2H delafossite copper(I) aluminate was studied in PBEsol, where its shear modulus equals 83 GPa and its Young's modulus of elasticity equals 217 GPa.
Within r2SCAN+rVV10, Ag1 Bi1 Pd2 in No. 225 is found to have a shear modulus of 26 GPa and a Young's modulus of elasticity of 73 GPa.